crystal  space group  case  functional  remark  result
Sr2AgAl  P21/m  (010) surface, 9.3 Å film  vdW-DF3-opt2  -  average DOS within approximately ±0.2 eV of the Fermi level 0.819 states/eV per atom
Fe5B2Si  I4/mcm  Co at the Fe position (3-fold site), 1 out of 20  PBEsol  doubtful: it relaxed to a cell whose proportions differ from the given one's by over 8%  substitution energy E_sub 0.11 eV
orthorhombic BaSi2  Pnma  F substituting for Si (site 2 of 3), 1 in 16  PBEsol  -  computed gap between the highest occupied and lowest unoccupied levels 0.000 eV
Cu2TiTe3  -  I at the Te position (next to 3 Cu and 2 Ti) in a sheet, I doping level: 16.7%  PBEsol+SOC  doubtful  work function 4.03 eV
CaPt2Ga2  I4/mmm  (100) surface, 4.1 Å film  r2SCAN+rVV10  -  work function 3.77 eV
ScAlV2O8  I-4m2  -  PBEsol  doubtful: two programs disagree under PBEsol  E_mix (ref. ScVO4 and AlVO4, both I41/amd) 47.38 meV per atom
AlBN2 (100) surface  P-4m2  9.8 Å slab  LDA  -  E_vac − E_CBM 3.77 eV
L12 NbRu3  -  Cr at the Nb position, 1 out of 8  r2SCAN-L  -  average DOS within approximately ±0.4 eV of the Fermi level 1.082 states/eV per atom
KAcCl4  P4/mmm  -  r2SCAN+D3(BJ)  -  computed maximum gap around the Fermi energy 5.089 eV; computed gap between the highest occupied and lowest unoccupied levels 5.089 eV
SiSbSe3  R-3  2D sheet, 2-layer-thick film  rVV10  -  m_e* 0.14 mₑ
Sc6InGa  P4/mmm  Si at the Ga position, 1 out of 4  LDA  doubtful: it includes the strain energy of another functional's geometry  substitution energy E_sub -0.41 eV
HfB  Cmcm  (001) surface, 9.6 Å film  PBEsol  -  surface energy 2.99 J m-2